- MgZrPd2 (Fm-3m), (110) surface plane, 4.6 Å thick film: HSE06 density of states within about 0.2 eV of the Fermi level 0.510 states/eV per atom
- Ti5Ru4Zn (P4/mmm): r2SCAN density of states within about 0.2 eV of the Fermi level 0.265 states/eV per atom